Computed values

Within DFT-PBEsol, Rh1 Ru2 in C2/c is found to have a DOS near E_F (about ±0.2 eV) of 0.833 states/eV per atom.
Within DFT-PBEsol, In1 Ni2 Sb1 in Pmn21 is found to have a DOS near E_F (about ±0.2 eV) of 0.367 states/eV per atom.
The (110) surface of ZrTiGe2Si2 in F222 (11.0 Å film) was studied in rev-vdW-DF2, where its DOS near E_F (about ±0.2 eV) equals 0.503 states/eV per atom.
The (11-20) surface of ZrMoN2 in P-6m2 (5.9 Å film) was studied in DFT-PBEsol, where its DOS near E_F (about ±0.2 eV) equals 0.678 states/eV per atom.
Al4 Ta1 Ti1 in Amm2 was studied in DFT-r2SCAN, where its DOS near E_F (about ±0.2 eV) equals 0.368 states/eV per atom.
Within DFT-PBE, the (001) surface of B1 indium monoarsenide (17.3 Å thick layer) is found to have a DOS near E_F (about ±0.2 eV) of 0.612 states/eV per atom.
The (11-20) surface of nickel monogermanide in R-3m (9.8 Å thick layer) was studied in DFT-PBEsol, where its DOS near E_F (about ±0.2 eV) equals 0.584 states/eV per atom.
Within DFT-PBE, the (100) surface of Hf3 N6 Nb2 Ti1 in C2/m (20.0 Å thick layer) is found to have a DOS near E_F (about ±0.2 eV) of 0.364 states/eV per atom.
The (001) surface of B1 hafnium(III) nitride (13.5 Å thick layer) was studied in DFT-PBE, where its DOS near E_F (about ±0.2 eV) equals 0.269 states/eV per atom.
Within r²SCAN+D4, the (110) surface of In1 Li1 in Pm-3m (14.2 Å thick layer) is found to have a DOS near E_F (about ±0.2 eV) of 0.265 states/eV per atom.
Within DFT (LDA), a (110)-oriented film of Ni2 Pt1 (thickness ≈ 8 Å, indexed as {100} in the underlying cubic cell, Fe substituted for the outermost Pt) is found to have a DOS near E_F (about ±0.2 eV) of 1.200 states/eV per atom, a spin polarization near the Fermi level of -58.65 % and a largest on-site spin moment of 3.002 μ_B.
Within revPBE, Mo in Im-3m is found to have a DOS near E_F (about ±0.2 eV) of 0.632 states/eV per atom and a mean Fermi velocity ⟨v_F⟩ of 7.834 10⁵ m/s.